Calculated properties

Formula & Space group & Case & Functional & Remark & Defect formation energy [eV] \\
\hline
Sr2Pt3InGe4 & No. 115 & V_Pt^{0} (5-fold site), vs. pure elements, 30 atoms/cell & DFT (PBEsol) & - & 2.2 \\
Li2ScMnS4 & P2/m & neutral Cu interstitial, 32-atom cell, from the pure elements & DFT (PBEsol) & - & 0.4 \\
ScAg2GaS4 & No. 82 & Ag_i^{0}, vs. pure elements, 32 atoms/cell & DFT (LDA) & doubtful: it includes the strain energy of another functional's geometry & 1.7 \\
Ba2AlTe4 & No. 11 & V_Ba^{0} (8-fold site), vs. pure elements, 28 atoms/cell & DFT (PBEsol) & doubtful: the k-mesh, or the interpolation on it, may be too coarse & 5.4 \\